monoclinic ordered BaSe₀.₂S₀.₆Te₀.₂ (space group Cm) was studied in LDA (remark: doubtful: it includes the strain energy of another functional's geometry), where its energy of mixing from Ba5Se4Te and Ba5S4Te in the I4/m structure equals 2.977 meV/atom.
monoclinic ordered BaSe₀.₄S₀.₄Te₀.₂ (space group Cm) was studied in HSE06, where its energy of mixing from Ba5Se4Te and Ba5S4Te in the I4/m structure equals 3.281 meV/atom.